Computed values

## cubic yttrium(III) oxide, Bi incorporated on the Y sublattice, charge 0, on the Y site with 6 O at 2.28 Å, atom: Y with 6 O at 2.28 to 2.29 Å, 5.3 Å from the defect
r2SCAN results
net Bader charge on Y in the ground state: 2.21 e
Y Bader charge variation ΔQ with respect to the perfect lattice: 0.00 e